When Zr₂NbC₃ (Immm, no. 71) is calculated with PBEsol, the density of states within about 0.4 eV of the Fermi level is 0.270 states/eV per atom.